Simulation summary

Formula	Case	Method	Remark	Ionisation energy (from the bulk band edge, mean of both faces) [eV]
unsupported 8-cation-layer (110) slab cleaved from ferroelectric o-ZrO$_{2}$ (Pca21)	polar axis [001], F-substituted surfaces, 2 O per 37 Å² on each face exchanged for 2 F apiece	one-shot HSE06 on r2SCAN+rVV10 orbitals and geometries	this method missed its lab check; the k-mesh can miss a band edge	10.24
a free-standing (010) film of 6 cation layers cut from polar orthorhombic (Pca21) Hf0.5Zr0.5O2	polar axis c, Hf and Zr in alternate planes, with 4 H2O taken up on each face per 27 Å² cell	HSE06 on r2SCAN+rVV10 geometries	this method missed its lab check; some molecules are loosely bound and turn easily; sensitive to the arrangement of H; the k-mesh can miss a band edge	8.61